Calculated properties

[r²SCAN+rVV10] Te4S (P3221): formation energy per atom = 0.02 eV/atom
[r²SCANh] LaAg2Ti2NbO9 (Fmmm): magnetization M = 0.00 μB/atom